First-principles data

bond-breaking step CH₃CH₂OH* → CH₃CHOH* + hydrogen adatom on molybdenum (110) with a preadsorbed (CH₃)₃CN density of 2.9 nm⁻², 1.75 nm² cell / RPBE//rev-vdW-DF2 (remark: the clean surface's cell may differ in width) / change in transition-state energy from the clean surface, with both energies relative to the gas 0.98 eV